| Formula | Functional | Remark | Result |
|---|---|---|---|
| Ge (111) [Fd3̄m] grown on Ba₂HfS₄ (001) [I4/mmm] | r2SCAN+rVV10 with HSE06 band edges | - | valence offset (film less substrate) 2.13 eV; conduction offset (film less substrate) 1.18 eV |
| Pb₂ZrTiO₆ (110) [I4mm] [perovskite (100)] grown on PbZrO₃ (001) [Pbam] | r2SCAN+rVV10 with HSE06 band edges | - | valence offset (film less substrate) 0.104 eV |
| Rb₂S₃ (010) [Cmc2₁] grown on Cu₂ZnSnS₄ (100) [I4̄], coincidence cell 2 | r2SCAN+rVV10 with HSE06 band edges | - | valence offset (film less substrate) -0.757 eV; conduction offset (film less substrate) 0.308 eV |
| Ba₂ZnN₂ (001) [I4/mmm] grown on LaP (100) [Fm3̄m] | r2SCAN+rVV10 with HSE06 band edges | - | valence offset (film less substrate) -1.29 eV; conduction offset (film less substrate) -0.182 eV |
| Ba₂ZnN₂ (110) [I4/mmm] grown on MgF₂ (110) [P4₂/mnm] | r2SCAN+rVV10 with HSE06 band edges | - | valence offset (film less substrate) 8.00 eV; conduction offset (film less substrate) -0.450 eV |
| Si (100) [Fd3̄m] grown on BaSe₃ (001) [P4̄2₁m] | r2SCAN+rVV10 with HSE06 band edges | - | valence offset (film less substrate) 1.31 eV; conduction offset (film less substrate) 0.568 eV |
| SrTiO₃ (100) [Pm3̄m] grown on AuBr (001) [P4₂/ncm] | r2SCAN+rVV10 with HSE06 band edges | - | valence offset (film less substrate) 0.693 eV; conduction offset (film less substrate) 1.52 eV |
| GdAlO₃ (001) [Pnma] grown on Gd₂O₃ (110) [Ia3̄] | r2SCAN+rVV10 with HSE06 band edges | 4f levels left out | valence offset (film less substrate) -0.136 eV; conduction offset (film less substrate) 1.31 eV |